DFT results

amorphous InGaZnO_x (In/Ga/Zn molar ratio 1/2/1), O atom (neighbours Ga at 1.91 Å (which has 5 O), Ga at 1.94 Å (4 O), Zn at 2.04 Å (4 O), In at 2.14 Å (6 O)), no defects, quench #4
functional: LAK ΔSCF on r²SCAN geometries
remark: not checked against measurements; a learned potential made the glass
ΔE$_B$(O 1s) with respect to the pristine-film O average: 0.73 eV

non-crystalline Al$_2$O$_3$ layer over a non-crystalline InGaZnO$_4$ underlayer, O atom (bonded to 3 Al at 1.74 to 1.90 Å; 2.5 Å from the defect's centre; 5.1 Å into the amorphous Al2O3 from the interface) at an O vacancy (charge 0; 5.1 Å into the amorphous Al2O3 from the interface) in a stack
functional: r²SCAN ΔSCF on HSE06 geometries
remark: atoms' shifts narrowly missed their lab check; one small model of the interface; the band offset between the layers probably has the wrong sign
O 1s XPS peak shift toward higher binding energy from the average position inside the amorphous InGaZnO$_4$ before the defect is introduced: -0.02 eV

corundum (Al$_2$O$_3$), hydrogen-hydrogen pair (H$_{i}$–H$_{i}$), charge +2, atom: O with 1 H at 0.99 Å and 3 Al at 1.90 to 2.03 Å, 1.0 Å from the defect
functional: HSE06 ΔSCF on r²SCAN geometries
remark: such values missed their lab check
O 1s binding energy shift with respect to the pristine bulk: 2.48 eV

non-crystalline In-Ga oxide of metal composition In:Ga = 1:5, O atom (neighbours Ga at 1.84 Å (which has 4 O), Ga at 1.93 Å (6 O), Ga at 1.93 Å (5 O); 3.26 Å from the defect) at an O vacancy (charge 0; the missing O was bonded to 1 In and 3 Ga; nearest metals Ga at 1.3 Å, In at 2.2 Å, Ga at 2.4 Å, Ga at 3.0 Å and In at 3.5 Å)
functional: r²SCAN ΔSCF
remark: not checked against measurements; a learned potential made the glass
ΔE$_B$(O 1s) with respect to the pristine-film O average: 0.17 eV

amorphous HfO2 between TiN(001) electrodes with 5.2 more O per nm², O atom (bonded to 1 B at 1.42 Å, 1 Ti at 2.06 Å and 1 Hf at 2.12 Å; bonded to the added B; 1.9 Å into the amorphous HfO2 from the electrode's outer plane) at interstitial B (2.4 Å into the amorphous HfO2 from the electrode's outer plane) in a stack
functional: LAK ΔSCF on r²SCAN geometries
remark: atoms' shifts narrowly missed their lab check; one small model of the interface; the stack has a lower, rebuilt form; includes a wider rearrangement of the stack; the shift's zero is unsure by a few tenths of an eV
O 1s binding energy minus its average over sites 3 to 5.5 Å from the metal in amorphous HfO$_2$ without the defect: 1.76 eV

SiO$_2$/Si(111) interface, O atom (bonded to 2 Si at 1.60 to 1.72 Å with an angle of 129°; 2.3 Å from the defect's centre; 1.0 Å into the amorphous SiO2 from the interface) at interstitial H (charge -1; 0.5 Å into the amorphous SiO2 from the interface) in a stack
functional: PBEsol ΔSCF on HSE06 geometries
remark: atoms' shifts narrowly missed their lab check; one small model of the interface
O 1s XPS peak shift toward higher binding energy from the average position inside the amorphous SiO$_2$ before the defect is introduced: -1.99 eV
ΔE$_{init}$(O 1s) relative to the mean binding energy inside defect-free a-SiO$_2$: -0.78 eV
final-state term in ΔE$_B$(O 1s), taking the interior mean of the defect-free amorphous SiO$_2$ as zero: -1.21 eV

2H-WSe$_2$, oxygen-vacancy pair (O$_{Se}$–V$_{W}$), 2H polytype, at the measured lattice, charge -2, atom: O with 2 W at 1.95 to 1.97 Å, part of the defect
functional: PBEsol ΔSCF on r²SCAN geometries
remark: such values missed their lab check; the ground state's spin is unsure; less sure, as charge may have moved towards the hole
O 1s core-level binding energy shift relative to substitutional O on the Se site in charge state 0: -1.74 eV

monoclinic HfO2(010) between W(110) electrodes, O atom (bonded to 3 Hf at 2.04 to 2.12 Å; 4.3 Å into the monoclinic HfO2(010) from the electrode's outer plane) in a stack
functional: r²SCAN ΔSCF
remark: atoms' shifts narrowly missed their lab check; one small model of the interface; the shift's zero is unsure by a few tenths of an eV
ΔBE(O 1s) vs. the mean in monoclinic HfO$_2$(010) at 3–5.5 Å from the metal: -0.30 eV

monoclinic HfO2(001) between TaN(001) electrodes, O atom (bonded to 3 Hf at 2.11 to 2.53 Å and 1 Ta at 2.23 Å; 2.2 Å into the monoclinic HfO2(001) from the electrode's outer plane) in a stack
functional: PBEsol ΔSCF on r²SCAN geometries
remark: atoms' shifts narrowly missed their lab check; one small model of the interface; the stack has a lower, rebuilt form; the shift's zero is unsure by a few tenths of an eV
ΔBE(O 1s) vs. the mean in monoclinic HfO$_2$(001) at 3–5.5 Å from the metal: 0.30 eV
initial-state part of ΔE$_B$(O 1s) w.r.t. the mean E$_B$ of sites 3–5.5 Å from the metal in monoclinic HfO$_2$(001): 0.59 eV
core-hole screening contribution to the O 1s binding-energy shift, referenced to the mean line in monoclinic HfO$_2$(001) between 3 and 5.5 Å from the metal: -0.29 eV

non-crystalline In-Ga oxide of metal composition In:Ga = 3:1, O atom (neighbours In at 2.09 Å (which has 5 O), In at 2.11 Å (6 O), In at 2.20 Å (6 O); 2.98 Å from the defect) at an O vacancy holding one H (charge -1; as H on metal; the missing O was bonded to 3 In and 1 Ga; nearest metals In at 2.1 Å, Ga at 2.2 Å, In at 2.5 Å, In at 2.7 Å and In at 3.7 Å)
functional: HSE06 ΔSCF on r²SCAN geometries
remark: not checked against measurements; a learned potential made the glass; it may ionize in a larger cell; metals trap two of the electrons, and in HSE06 such forms are almost never as stable as charge +1; without the cell's charged background, about 0.2 eV higher per unit of positive charge
ΔE$_B$(O 1s) with respect to the pristine-film O average: -0.93 eV

uncovered (110) face of tungsten, O atom (in Cl2MoO; bonded to Mo, and to W of the surface) of the adsorbed product of the step MoO2Cl2 → MoOCl2* + O*, adsorbed at a surface density of 0.88 × 10¹⁴ per cm²
functional: r²SCAN ΔSCF on r²SCAN+rVV10 geometries
remark: not checked against measurements; the product may have lower forms
ΔBE(O 1s) vs. O bonded to Mo in MoO$_2$Cl$_2$(g) (adsorbate-free surface work function Φ added): -3.48 eV
initial-state contribution to the O 1s core-level shift relative to O bonded to Mo in gas-phase MoO$_2$Cl$_2$, with the work function of the adsorbate-free surface added: -0.50 eV
final-state term of ΔBE(O 1s) vs. O bonded to Mo in gas-phase MoO$_2$Cl$_2$, after adding the work function Φ of the adsorbate-free surface: -2.98 eV

beta-Si$_3$N$_4$, hydrogen-oxygen pair (H$_{i}$–O$_{i}$), charge +1, atom: O with 1 H at 0.98 Å and 1 N at 1.49 Å, part of the defect
functional: r²SCAN ΔSCF
remark: such values missed their lab check
O 1s core-level binding energy shift relative to substitutional O on the N site in charge state +1: 0.08 eV
O 1s initial-state CLS vs. O_N (q = +1): 0.14 eV
final-state component of the O 1s CLS (vs. O_N with q = +1): -0.06 eV

melt-quenched amorphous InGaZnO$_4$ (quench rate 270 K/ps), O atom (neighbours Zn at 2.00 Å (which has 4 O), In at 2.04 Å (5 O), Ga at 2.04 Å (5 O), In at 2.33 Å (5 O); 2.92 Å from the defect) at an O vacancy (charge 0; the missing O was bonded to 2 In and 2 Zn; nearest metals Zn at 1.7 Å, In at 1.9 Å, In at 2.1 Å, Zn at 2.6 Å and Zn at 3.2 Å)
functional: LAK ΔSCF on r²SCAN geometries
remark: not checked against measurements; a learned potential made the glass
ΔE$_B$(O 1s) with respect to the pristine-film O average: -0.43 eV

amorphous InGaZnO_x (In/Ga/Zn molar ratio 1/3/6), O atom (of a hydroxyl; neighbours Zn at 1.94 Å (which has 3 O), Zn at 2.01 Å (4 O), Zn at 2.15 Å (4 O); H at 0.994 Å; 0.99 Å from the defect) at interstitial H (charge +1; as a hydroxyl; nearest metals Zn at 2.4 Å, Zn at 2.5 Å, Zn at 2.5 Å, Zn at 2.6 Å and Ga at 2.8 Å)
functional: HSE06 ΔSCF on r²SCAN geometries
remark: a learned potential made the glass; without the cell's charged background, about 0.2 eV higher per unit of positive charge
ΔE$_B$(O 1s) with respect to the pristine-film O average: 2.11 eV

amorphous In-Ga-Zn oxide (In:Ga:Zn = 2:1:3), O atom (neighbours Ga at 1.90 Å (which has 5 O), Zn at 2.09 Å (5 O), In at 2.10 Å (5 O), Zn at 2.12 Å (4 O); 3.79 Å from the defect) at interstitial H (charge -1; as H on metal; nearest metals Zn at 1.6 Å, Zn at 1.9 Å, Zn at 2.8 Å, Zn at 3.0 Å and In at 3.1 Å)
functional: r²SCAN ΔSCF
remark: not checked against measurements; a learned potential made the glass; the structure isn't a minimum in HSE06; usually not the lowest form at this charge; without the cell's charged background, about 0.2 eV higher per unit of positive charge
ΔE$_B$(O 1s) with respect to the pristine-film O average: -0.05 eV

amorphous Y2O3 on amorphous SiO2, O atom (bonded to 2 Si at 1.60 Å with an angle of 138°; 6.1 Å into the amorphous SiO2 from the interface) in a stack
functional: PBEsol ΔSCF on HSE06 geometries
remark: atoms' shifts narrowly missed their lab check; one small model of the interface; includes this model's interface dipole
ΔE$_B$(O 1s) referenced to the average line position inside the a-Y$_2$O$_3$ layer: 3.44 eV
O 1s XPS shift (initial-state part, referenced to the average peak position inside the amorphous Y$_2$O$_3$ film): 1.50 eV
final-state contribution to the O 1s core-level shift relative to the mean line inside the amorphous Y$_2$O$_3$: 1.94 eV

monoclinic HfO2(010) between Pt(111) electrodes, O atom (bonded to 4 Hf at 2.07 to 2.33 Å; 4.1 Å into the monoclinic HfO2(010) from the electrode's outer plane) in a stack
functional: r²SCAN ΔSCF
remark: atoms' shifts narrowly missed their lab check; one small model of the interface; the shift's zero is unsure by a few tenths of an eV
ΔBE(O 1s) vs. the mean in monoclinic HfO$_2$(010) at 3–5.5 Å from the metal: 0.29 eV

amorphous InGaZnO_x (In/Ga/Zn molar ratio 4/1/1), O atom (of a hydroxyl; neighbours Zn at 2.05 Å (which has 4 O), In at 2.16 Å (6 O), In at 2.16 Å (6 O); H at 1.015 Å; 1.01 Å from the defect) at interstitial H (charge +1; as a hydroxyl; nearest metals Zn at 2.2 Å, Zn at 2.3 Å, In at 2.7 Å, In at 2.7 Å and In at 2.8 Å)
functional: LAK ΔSCF on r²SCAN geometries
remark: a learned potential made the glass; includes a lasting rearrangement of the glass; without the cell's charged background, about 0.2 eV higher per unit of positive charge
ΔE$_B$(O 1s) with respect to the pristine-film O average: 1.33 eV

non-crystalline HfO$_2$ layer over a non-crystalline Al$_2$O$_3$ underlayer, O atom (bonded to 4 Hf at 2.11 to 2.53 Å; 4.5 Å from the defect's centre; 3.4 Å into the amorphous HfO2 from the interface) at an O vacancy (charge +2; 4.1 Å into the amorphous HfO2 from the interface) in a stack
functional: PBEsol ΔSCF on HSE06 geometries
remark: atoms' shifts narrowly missed their lab check; one small model of the interface
XPS binding-energy shift of O 1s from the same atom's defect-free value: 0.31 eV
O 1s chemical shift due to initial-state effects, relative to the same atom in the defect-free system: 0.39 eV
final-state contribution to the O 1s core-level shift relative to the same atom without the defect: -0.08 eV

m-ZrO$_2$, interstitial oxygen, charge +2, atom: O with 2 O at 1.47 to 1.49 Å and 2 Zr at 2.29 to 2.60 Å, part of the defect
functional: HSE06 ΔSCF on r²SCAN geometries
remark: such values missed their lab check
O 1s core-level shift with respect to the site-averaged pristine bulk value: 6.12 eV

bare Cu(111), O atom (bonded to S, and to 2 Cu of the surface) of intact adsorbed SO2, coverage 1.14 per nm²
functional: r²SCAN ΔSCF on r²SCAN+rVV10 geometries
remark: not checked against measurements
ΔBE(O 1s) vs. O bonded to S in SO$_2$(g) (adsorbate-free surface work function Φ added): -4.74 eV
initial-state contribution to the O 1s core-level shift relative to O bonded to S in gas-phase SO$_2$, with the work function of the adsorbate-free surface added: -0.54 eV
final-state term of ΔBE(O 1s) vs. O bonded to S in gas-phase SO$_2$, after adding the work function Φ of the adsorbate-free surface: -4.20 eV

amorphous InGaZnO_x (In/Ga/Zn molar ratio 3/1/1), O atom (neighbours Ga at 1.82 Å (which has 4 O), Zn at 1.94 Å (4 O), In at 2.13 Å (5 O); 2.5 Å from the defect) at interstitial H (charge -1; as H on metal; nearest metals Zn at 1.7 Å, In at 1.9 Å, Zn at 2.5 Å, Ga at 3.0 Å and In at 3.1 Å)
functional: LAK ΔSCF on r²SCAN geometries
remark: not checked against measurements; a learned potential made the glass; usually not the lowest form at this charge; without the cell's charged background, about 0.2 eV higher per unit of positive charge
ΔE$_B$(O 1s) with respect to the pristine-film O average: -0.21 eV

non-crystalline Al$_2$O$_3$ layer over a non-crystalline In$_3$GaZn$_2$O$_8$ underlayer, O atom (bonded to 1 H at 0.98 Å, 1 Zn at 2.13 Å and 2 In at 2.20 to 2.32 Å; bonded to the added H; 7.3 Å into the amorphous In3GaZn2O8 from the interface) at an O vacancy with added 2 H (charge +4; 5.7 Å into the amorphous In3GaZn2O8 from the interface) in a stack
functional: PBEsol ΔSCF on HSE06 geometries
remark: atoms' shifts narrowly missed their lab check; one small model of the interface; includes a wider rearrangement of the stack; the passivant doesn't stay bonded at the defect; the defect has rebonded away from its first site
O 1s XPS peak shift toward higher binding energy from the average position inside the amorphous In$_3$GaZn$_2$O$_8$ before the defect is introduced: 1.80 eV
ΔE$_{init}$(O 1s) relative to the mean binding energy inside defect-free a-In$_3$GaZn$_2$O$_8$: 1.27 eV
final-state term in ΔE$_B$(O 1s), taking the interior mean of the defect-free amorphous In$_3$GaZn$_2$O$_8$ as zero: 0.53 eV

c-BN, oxygen-oxygen pair (O$_{N}$–O$_{N}$), charge 0, atom: O with 3 B at 1.53 to 1.54 Å, part of the defect
functional: r²SCAN ΔSCF
remark: such values missed their lab check
O 1s core-level binding energy shift relative to substitutional O on the N site in charge state +1: -1.64 eV
O 1s initial-state CLS vs. O_N (q = +1): -2.12 eV
final-state component of the O 1s CLS (vs. O_N with q = +1): 0.48 eV